Simulation summary

When holes in kesterite Cu2ZnSnSe4 (I-4) is calculated with r²SCAN with spin–orbit coupling (remark: The undoped crystal's own electrons and holes change the coefficient by 10 μV/K or more up to 10¹⁹ per cm³ at 300 K, up to 10²⁰ at 600 K and up to 10²⁰ at 900 K, and the second set's often at heavier doping and lower temperature too. Those values, of which some even have their sign reversed, hang on the gap, and on giving electrons and holes the same relaxation time. r2SCAN usually makes a gap too narrow. HSE06 gives these bands a gap of 0.75 eV), the thermoelectric power (TEP) at 600 K with doping of 1e+18 per cubic centimetre is -65 uV/K, the thermoelectric power (TEP) at 600 K with doping of 1e+19 per cubic centimetre is 87 uV/K, the thermoelectric power (TEP) at 600 K with doping of 1e+20 per cubic centimetre is 254 uV/K and the thermoelectric power (TEP) at 600 K with doping of 1e+21 per cubic centimetre is 117 uV/K. When mobile electrons in triclinic Cs2LiNbS4 (P-1) is calculated with HSE06 with spin–orbit coupling, the thermoelectric power (TEP) at room temperature with doping of 1e+18 per cubic centimetre is -600 uV/K, the thermoelectric power (TEP) at room temperature with doping of 1e+19 per cubic centimetre is -403 uV/K, the thermoelectric power (TEP) at room temperature with doping of 1e+20 per cubic centimetre is -217 uV/K and the thermoelectric power (TEP) at room temperature with doping of 1e+21 per cubic centimetre is -84 uV/K.